Relaxed structures from a DFT study of interstitial Ge at the perfect screw dislocation in Ge (Fd-3m)

They can include metastable forms and reference structures, such as a clean host or a free molecule. Learned potentials proposed many of the starting structures, and made any amorphous part.

The defect in the dipole's cell (Ge577, charge -1, net moment 1 μB), relaxed in r2SCAN:
577
Lattice="21.2816 -19.7002 2.0054 20.7081 19.7002 -2.014 0 0 16.0607" pbc="T T T"
Ge 30.176 10.24 -1.026
Ge 27.847 9.45 -0.795
Ge 13.866 6.909 -0.657
Ge 13.87 9.368 -0.718
Ge 25.526 6.183 -0.585
Ge 16.188 10.211 -0.577
Ge 23.176 10.285 -0.579
Ge 25.489 13.587 -0.621
Ge 18.553 6.14 -0.489
Ge 20.867 6.984 -0.487
Ge 20.857 9.444 -0.528
Ge 16.185 12.672 -0.537
Ge 23.168 12.746 -0.52
Ge 18.5 13.513 -0.467
Ge 18.583 3.682 -0.345
Ge 18.475 15.972 -0.325
Ge 20.782 16.826 -0.31
Ge 20.715 19.282 -0.054
Ge 14.185 -0.475 0.049
Ge 16.441 0.379 -0.032
Ge 23.271 0.437 -0.046
Ge 33.965 0.366 0.018
Ge 40.806 0.408 0.003
Ge 27.993 -0.418 0.059
Ge 5.84 0.472 0.085
Ge 25.725 -3.683 0.416
Ge 14.111 -2.939 0.373
Ge 5.715 2.922 0.373
Ge 36.067 3.641 0.391
Ge 33.745 2.803 0.504
Ge 28.043 -2.851 0.588
Ge 8.047 3.672 0.631
Ge 11.825 -6.3 0.738
Ge 11.834 -3.88 0.664
Ge 8.047 6.151 0.737
Ge 31.351 6.919 0.825
Ge 30.467 -6.965 0.905
Ge 31.352 9.391 0.923
Ge 30.464 -9.432 0.968
Ge 29.068 3.558 1.039
Ge 10.362 9.419 1.024
Ge 9.472 -6.998 1.071
Ge 29.039 6.062 1.09
Ge 10.361 6.952 1.099
Ge 32.796 -6.203 1.277
Ge 30.107 -0.366 1.303
Ge 12.704 10.176 1.258
Ge 26.678 10.282 1.251
Ge 26.675 12.751 1.33
Ge 32.788 -3.741 1.388
Ge 7.065 -2.777 1.433
Ge 12.751 2.799 1.407
Ge 15.05 6.108 1.4
Ge 24.358 7.004 1.432
Ge 17.362 9.404 1.445
Ge 24.351 9.465 1.406
Ge 26.726 2.848 1.534
Ge 22.038 6.169 1.527
Ge 17.37 6.944 1.492
Ge 19.679 10.246 1.481
Ge 19.669 12.704 1.531
Ge 15.019 13.481 1.469
Ge 21.982 13.548 1.513
Ge 4.751 -3.644 1.556
Ge 35.108 -2.939 1.629
Ge 15.069 3.646 1.551
Ge 10.753 -0.57 1.674
Ge 19.755 2.858 1.698
Ge 22.062 3.71 1.663
Ge 21.951 16.005 1.663
Ge 26.658 0.396 1.938
Ge 17.523 -0.456 2.04
Ge 35.075 -0.488 1.991
Ge 24.383 -0.414 2.014
Ge 2.29 0.441 1.986
Ge 12.969 0.37 1.965
Ge 19.818 0.403 1.988
Ge 37.365 0.377 2.038
Ge 6.977 -0.342 2.114
Ge 20.039 -16.836 2.27
Ge 22.346 -15.983 2.294
Ge 22.227 -3.704 2.315
Ge 17.587 -2.913 2.281
Ge 37.259 2.83 2.346
Ge 22.322 -13.524 2.431
Ge 19.951 -7.001 2.441
Ge 15.28 -3.761 2.383
Ge 24.532 -2.86 2.362
Ge 4.545 3.742 2.387
Ge 17.659 -12.76 2.469
Ge 24.636 -12.683 2.511
Ge 17.648 -10.3 2.522
Ge 24.634 -10.223 2.548
Ge 19.965 -9.46 2.483
Ge 15.293 -6.22 2.519
Ge 22.264 -6.16 2.457
Ge 15.339 -13.596 2.554
Ge 26.955 -6.919 2.635
Ge 10.624 -2.896 2.61
Ge 32.55 3.633 2.643
Ge 12.977 -9.517 2.719
Ge 26.951 -9.377 2.694
Ge 12.981 -7.062 2.732
Ge 29.297 -3.637 2.718
Ge 29.293 -6.116 2.849
Ge 9.201 3.007 2.764
Ge 32.537 6.101 2.776
Ge 9.104 0.596 3.048
Ge 30.175 10.242 2.984
Ge 8.299 -6.136 3.149
Ge 30.187 2.993 3.139
Ge 11.55 6.113 3.177
Ge 27.868 6.937 3.163
Ge 27.856 9.418 3.202
Ge 33.996 -7.079 3.272
Ge 8.315 -3.661 3.276
Ge 11.552 3.643 3.318
Ge 13.872 9.384 3.314
Ge 31.611 -2.874 3.386
Ge 25.531 6.172 3.422
Ge 13.876 6.923 3.372
Ge 16.193 10.212 3.441
Ge 23.172 10.277 3.429
Ge 25.484 13.576 3.377
Ge 30.001 0.608 3.5
Ge 25.552 3.711 3.539
Ge 18.544 6.132 3.524
Ge 20.861 6.978 3.524
Ge 20.853 9.437 3.484
Ge 16.188 12.67 3.483
Ge 23.165 12.737 3.489
Ge 36.287 -3.76 3.623
Ge 3.546 -2.837 3.626
Ge 16.259 2.819 3.619
Ge 18.501 13.515 3.552
Ge 38.594 -2.911 3.713
Ge 23.235 2.884 3.684
Ge 18.571 3.672 3.666
Ge 18.477 15.975 3.697
Ge 20.782 16.828 3.711
Ge 38.577 -0.453 3.978
Ge 3.382 -0.392 3.981
Ge 20.981 -0.425 4.021
Ge 27.828 -0.364 4.04
Ge 16.299 0.372 3.994
Ge 23.258 0.431 3.987
Ge 40.865 0.406 4.009
Ge 20.72 19.282 4
Ge 13.982 -0.492 4.101
Ge 33.971 0.377 4.07
Ge 5.639 0.46 4.063
Ge 23.522 -16.805 4.274
Ge 18.864 -16.023 4.313
Ge 18.753 -3.735 4.307
Ge 21.056 -2.88 4.287
Ge 21.152 -12.718 4.449
Ge 18.783 -6.192 4.442
Ge 25.731 -3.653 4.443
Ge 14.108 -2.942 4.388
Ge 5.714 2.923 4.39
Ge 36.077 3.648 4.419
Ge 18.837 -13.563 4.455
Ge 25.808 -13.501 4.522
Ge 21.14 -10.259 4.494
Ge 16.475 -9.492 4.546
Ge 23.458 -9.418 4.541
Ge 16.469 -7.033 4.515
Ge 23.446 -6.958 4.493
Ge 31.797 -0.608 4.51
Ge 14.161 -12.793 4.612
Ge 25.765 -6.116 4.597
Ge 11.776 -3.695 4.64
Ge 28.048 -2.801 4.592
Ge 33.759 2.809 4.557
Ge 28.129 -12.685 4.7
Ge 14.159 -10.337 4.681
Ge 28.13 -10.228 4.718
Ge 11.777 -6.177 4.738
Ge 7.993 3.861 4.686
Ge 8.003 6.281 4.768
Ge 30.471 -6.989 4.915
Ge 31.349 6.947 4.853
Ge 31.354 9.413 4.938
Ge 30.461 -9.449 4.98
Ge 10.367 9.427 5.041
Ge 9.464 -6.986 5.092
Ge 10.358 6.967 5.108
Ge 28.999 3.731 5.236
Ge 29.014 6.186 5.186
Ge 26.669 10.285 5.241
Ge 32.827 -6.303 5.253
Ge 32.828 -3.881 5.331
Ge 12.699 10.204 5.292
Ge 26.662 12.749 5.334
Ge 7.074 -2.817 5.413
Ge 15.051 6.088 5.42
Ge 24.354 7.003 5.437
Ge 24.348 9.463 5.414
Ge 12.762 2.759 5.454
Ge 22.036 6.169 5.536
Ge 17.369 6.937 5.51
Ge 17.364 9.399 5.462
Ge 19.683 10.244 5.496
Ge 19.676 12.704 5.546
Ge 15.019 13.485 5.486
Ge 21.992 13.551 5.525
Ge 4.756 -3.663 5.557
Ge 35.108 -2.938 5.631
Ge 26.685 2.918 5.582
Ge 15.079 3.622 5.574
Ge 9.07 0.551 5.689
Ge 19.751 2.859 5.708
Ge 22.06 3.71 5.671
Ge 21.963 16.012 5.676
Ge 17.528 -0.456 6.005
Ge 35.191 -0.472 5.978
Ge 6.855 -0.388 5.978
Ge 24.406 -0.391 6.038
Ge 19.81 0.404 5.977
Ge 37.452 0.376 6.03
Ge 26.681 0.473 5.988
Ge 12.849 0.324 6.13
Ge 2.305 0.441 6.059
Ge 20.049 -16.84 6.282
Ge 22.354 -15.99 6.306
Ge 22.232 -3.692 6.333
Ge 17.581 -2.911 6.289
Ge 22.33 -13.53 6.445
Ge 15.278 -3.761 6.402
Ge 24.538 -2.838 6.388
Ge 37.282 2.823 6.357
Ge 4.545 3.744 6.4
Ge 17.66 -12.753 6.487
Ge 24.644 -12.689 6.527
Ge 17.649 -10.295 6.54
Ge 19.966 -9.453 6.502
Ge 19.954 -6.995 6.461
Ge 15.297 -6.219 6.527
Ge 22.268 -6.15 6.475
Ge 15.342 -13.593 6.583
Ge 24.633 -10.231 6.564
Ge 26.948 -6.953 6.644
Ge 9.201 2.875 6.632
Ge 12.975 -9.498 6.706
Ge 26.959 -9.417 6.703
Ge 12.976 -7.038 6.697
Ge 29.266 -3.676 6.719
Ge 32.511 3.634 6.67
Ge 29.275 -6.143 6.848
Ge 10.624 -3.024 6.772
Ge 32.525 6.109 6.798
Ge 31.773 -0.667 7.043
Ge 30.171 10.255 7.003
Ge 10.722 -0.614 7.061
Ge 8.278 -6.135 7.169
Ge 30.169 2.904 7.22
Ge 11.53 6.109 7.185
Ge 27.819 7.058 7.198
Ge 27.83 9.499 7.224
Ge 33.983 -7.042 7.32
Ge 8.275 -3.664 7.322
Ge 31.625 -3.072 7.281
Ge 11.512 3.635 7.302
Ge 13.872 9.365 7.321
Ge 25.513 6.208 7.445
Ge 13.868 6.906 7.379
Ge 23.178 10.285 7.442
Ge 25.491 13.586 7.396
Ge 18.555 6.14 7.54
Ge 20.87 6.983 7.54
Ge 20.86 9.443 7.501
Ge 16.19 10.209 7.455
Ge 16.187 12.67 7.497
Ge 23.17 12.747 7.505
Ge 36.283 -3.758 7.628
Ge 3.567 -2.837 7.631
Ge 16.281 2.825 7.646
Ge 25.521 3.754 7.584
Ge 18.503 13.511 7.565
Ge 38.588 -2.909 7.732
Ge 23.216 2.899 7.706
Ge 18.586 3.682 7.686
Ge 18.478 15.97 7.707
Ge 20.784 16.825 7.721
Ge 38.553 -0.455 8.017
Ge 3.525 -0.39 8.011
Ge 20.949 -0.417 8.035
Ge 27.792 -0.381 8.047
Ge 33.875 0.311 7.952
Ge 16.443 0.38 8.002
Ge 23.237 0.444 7.999
Ge 40.829 0.408 8.036
Ge 20.715 19.281 7.986
Ge 14.186 -0.473 8.081
Ge 5.842 0.473 8.118
Ge 30.01 0.593 8.123
Ge 23.521 -16.801 8.299
Ge 18.877 -16.018 8.326
Ge 18.751 -3.725 8.321
Ge 21.056 -2.872 8.303
Ge 14.112 -2.937 8.404
Ge 5.716 2.923 8.405
Ge 36.068 3.625 8.416
Ge 18.844 -13.561 8.467
Ge 25.813 -13.498 8.547
Ge 21.157 -12.717 8.46
Ge 21.144 -10.258 8.507
Ge 16.464 -7.029 8.533
Ge 23.449 -6.957 8.507
Ge 18.778 -6.184 8.458
Ge 25.737 -3.658 8.456
Ge 33.749 2.76 8.534
Ge 14.149 -12.774 8.628
Ge 16.472 -9.488 8.563
Ge 23.461 -9.416 8.554
Ge 25.768 -6.12 8.606
Ge 28.052 -2.808 8.609
Ge 14.145 -10.306 8.693
Ge 11.834 -3.875 8.694
Ge 8.048 3.673 8.662
Ge 28.125 -12.662 8.768
Ge 28.128 -10.209 8.766
Ge 11.825 -6.294 8.768
Ge 8.048 6.153 8.768
Ge 30.465 -6.973 8.927
Ge 31.353 6.975 8.873
Ge 30.465 -9.439 8.997
Ge 31.359 9.435 8.956
Ge 9.472 -6.986 9.099
Ge 10.362 6.954 9.129
Ge 10.362 9.421 9.055
Ge 28.98 3.877 9.192
Ge 28.993 6.293 9.172
Ge 32.79 -6.195 9.283
Ge 12.699 10.195 9.287
Ge 26.667 10.316 9.28
Ge 32.78 -3.73 9.392
Ge 12.753 2.8 9.438
Ge 15.053 6.108 9.433
Ge 24.346 9.483 9.436
Ge 26.671 12.775 9.358
Ge 7.065 -2.776 9.462
Ge 17.373 6.945 9.523
Ge 24.348 7.026 9.463
Ge 17.364 9.405 9.478
Ge 19.682 10.245 9.512
Ge 15.014 13.488 9.496
Ge 21.985 13.546 9.543
Ge 4.752 -3.645 9.58
Ge 35.107 -2.94 9.64
Ge 26.708 2.933 9.579
Ge 15.072 3.646 9.583
Ge 22.036 6.175 9.559
Ge 19.671 12.704 9.563
Ge 10.753 -0.567 9.703
Ge 19.754 2.861 9.732
Ge 22.059 3.716 9.701
Ge 21.951 16.004 9.695
Ge 35.03 -0.491 9.961
Ge 24.395 -0.376 10.043
Ge 2.291 0.44 10.023
Ge 12.969 0.371 9.996
Ge 19.82 0.408 10.032
Ge 37.336 0.372 10.027
Ge 26.664 0.483 10.017
Ge 17.526 -0.452 10.077
Ge 6.977 -0.341 10.146
Ge 20.051 -16.836 10.299
Ge 22.354 -15.979 10.324
Ge 22.24 -3.687 10.347
Ge 17.59 -2.909 10.314
Ge 15.284 -3.754 10.414
Ge 24.546 -2.824 10.398
Ge 37.271 2.826 10.365
Ge 4.546 3.744 10.419
Ge 22.326 -13.521 10.461
Ge 17.659 -12.762 10.498
Ge 24.64 -12.679 10.542
Ge 19.968 -9.455 10.513
Ge 19.958 -6.994 10.472
Ge 22.273 -6.146 10.488
Ge 15.338 -13.605 10.583
Ge 17.65 -10.3 10.553
Ge 24.637 -10.218 10.579
Ge 15.299 -6.21 10.551
Ge 10.625 -2.892 10.641
Ge 30.126 0.635 10.638
Ge 32.547 3.654 10.647
Ge 26.952 -9.371 10.724
Ge 26.955 -6.911 10.665
Ge 29.295 -3.639 10.747
Ge 12.986 -9.494 10.752
Ge 12.987 -7.044 10.763
Ge 9.201 3.008 10.796
Ge 32.551 6.12 10.801
Ge 29.292 -6.114 10.863
Ge 30.179 10.267 11.024
Ge 9.104 0.597 11.08
Ge 30.182 3.025 11.098
Ge 8.3 -6.128 11.18
Ge 11.55 6.116 11.208
Ge 27.83 7.059 11.233
Ge 33.982 -7.051 11.3
Ge 8.316 -3.655 11.307
Ge 11.552 3.645 11.349
Ge 13.868 9.396 11.341
Ge 27.838 9.505 11.254
Ge 31.605 -2.855 11.365
Ge 13.875 6.932 11.4
Ge 25.485 13.576 11.418
Ge 25.519 6.216 11.459
Ge 20.854 9.439 11.518
Ge 16.191 10.218 11.471
Ge 23.172 10.281 11.466
Ge 16.181 12.678 11.513
Ge 23.165 12.74 11.523
Ge 36.28 -3.752 11.644
Ge 25.538 3.762 11.582
Ge 18.545 6.134 11.556
Ge 20.861 6.98 11.558
Ge 18.497 13.519 11.581
Ge 38.587 -2.907 11.739
Ge 3.548 -2.842 11.656
Ge 16.261 2.82 11.651
Ge 23.237 2.9 11.725
Ge 18.573 3.674 11.7
Ge 18.469 15.979 11.725
Ge 20.776 16.828 11.741
Ge 3.383 -0.396 12.015
Ge 38.528 -0.449 11.998
Ge 28.104 -0.282 11.968
Ge 16.301 0.374 12.028
Ge 23.291 0.445 12.035
Ge 40.832 0.404 12.037
Ge 20.7 19.283 12.026
Ge 13.983 -0.488 12.133
Ge 31.692 -0.469 12.073
Ge 21.007 -0.415 12.06
Ge 33.946 0.381 12.05
Ge 5.639 0.46 12.096
Ge 23.524 -16.805 12.307
Ge 18.872 -16.022 12.337
Ge 18.763 -3.727 12.337
Ge 21.067 -2.871 12.319
Ge 14.111 -2.936 12.419
Ge 5.714 2.924 12.422
Ge 36.09 3.655 12.426
Ge 18.841 -13.561 12.483
Ge 21.156 -12.713 12.478
Ge 21.147 -10.251 12.524
Ge 16.477 -7.025 12.545
Ge 23.463 -6.939 12.523
Ge 18.791 -6.184 12.472
Ge 25.766 -3.607 12.472
Ge 33.781 2.815 12.544
Ge 25.81 -13.498 12.553
Ge 14.17 -12.779 12.636
Ge 16.482 -9.483 12.575
Ge 23.466 -9.404 12.57
Ge 25.783 -6.082 12.627
Ge 28.093 -2.738 12.617
Ge 28.131 -12.68 12.73
Ge 14.168 -10.325 12.708
Ge 28.133 -10.221 12.748
Ge 11.778 -3.686 12.671
Ge 7.993 3.863 12.717
Ge 11.782 -6.165 12.77
Ge 8.003 6.284 12.798
Ge 30.467 -6.972 12.942
Ge 31.37 6.959 12.881
Ge 30.462 -9.435 13.007
Ge 31.365 9.42 12.967
Ge 9.469 -6.968 13.126
Ge 10.357 6.975 13.137
Ge 10.364 9.438 13.07
Ge 29.036 3.781 13.198
Ge 29.028 6.219 13.172
Ge 32.811 -6.245 13.275
Ge 32.813 -3.808 13.342
Ge 12.693 10.224 13.316
Ge 26.666 10.298 13.309
Ge 7.075 -2.817 13.446
Ge 15.05 6.09 13.447
Ge 26.661 12.758 13.386
Ge 12.761 2.761 13.485
Ge 17.368 6.939 13.54
Ge 24.351 7.01 13.484
Ge 17.362 9.402 13.492
Ge 24.345 9.469 13.456
Ge 19.681 10.246 13.527
Ge 15.011 13.494 13.516
Ge 4.757 -3.663 13.592
Ge 26.731 2.949 13.58
Ge 15.078 3.624 13.603
Ge 22.035 6.172 13.573
Ge 19.673 12.707 13.575
Ge 21.99 13.552 13.558
Ge 35.104 -2.928 13.655
Ge 9.071 0.552 13.72
Ge 19.753 2.861 13.742
Ge 22.059 3.714 13.71
Ge 21.96 16.012 13.706
Ge 17.537 -0.454 14.036
Ge 35.11 -0.47 14.002
Ge 6.856 -0.388 14.009
Ge 19.821 0.405 14.009
Ge 26.853 0.502 13.964
Ge 24.514 -0.353 14.068
Ge 30.219 0.201 14.071
Ge 2.292 0.437 14.087
Ge 37.39 0.375 14.058
Ge 12.847 0.325 14.161
Ge 20.044 -16.84 14.312
Ge 22.352 -15.991 14.336
Ge 17.586 -2.908 14.318
Ge 15.282 -3.757 14.432
Ge 22.252 -3.678 14.361
Ge 24.557 -2.809 14.414
Ge 37.266 2.826 14.383
Ge 4.541 3.743 14.43
Ge 22.329 -13.53 14.474
Ge 17.666 -12.747 14.513
Ge 19.972 -9.446 14.531
Ge 19.964 -6.987 14.49
Ge 22.279 -6.139 14.504
Ge 15.351 -13.587 14.604
Ge 24.645 -12.685 14.557
Ge 17.656 -10.289 14.568
Ge 24.638 -10.225 14.593
Ge 15.302 -6.214 14.557
Ge 32.545 3.616 14.634
Ge 12.984 -9.49 14.735
Ge 26.964 -9.405 14.731
Ge 12.981 -7.032 14.726
Ge 26.961 -6.936 14.673
Ge 9.201 2.876 14.662
Ge 29.297 -3.639 14.75
Ge 10.625 -3.023 14.805
Ge 32.545 6.089 14.818
Ge 29.29 -6.115 14.88
Ge 30.276 2.653 14.937
Ge 10.72 -0.613 15.094
Ge 8.279 -6.133 15.207
Ge 11.528 6.112 15.213
Ge 27.85 6.99 15.237
Ge 33.969 -7.015 15.343
Ge 31.66 -3.031 15.333
Ge 11.511 3.638 15.331
Ge 8.276 -3.662 15.356
Ge 25.546 3.724 15.604
Ge 36.271 -3.748 15.661
Ge 3.566 -2.839 15.664
Ge 31.799 -0.636 15.708
Ge 16.279 2.825 15.675
Ge 23.23 2.893 15.735
Ge 38.579 -2.904 15.762
Ge 3.522 -0.391 16.038
Ge 38.52 -0.45 16.043
Ge 20.972 -0.419 16.059
Ge 23.516 -16.804 16.33
Ge 18.755 -3.724 16.349
Ge 21.061 -2.874 16.329
Ge 18.866 -16.022 16.355
Ge 18.837 -13.564 16.496
Ge 21.151 -12.722 16.489
Ge 21.14 -10.265 16.536
Ge 23.444 -6.968 16.537
Ge 18.781 -6.183 16.486
Ge 25.812 -13.498 16.577
Ge 14.157 -12.773 16.649
Ge 16.475 -9.486 16.591
Ge 23.456 -9.425 16.583
Ge 16.466 -7.027 16.562
Ge 25.761 -6.138 16.636
Ge 14.151 -10.307 16.72
Ge 28.124 -12.661 16.797
Ge 28.128 -10.207 16.794
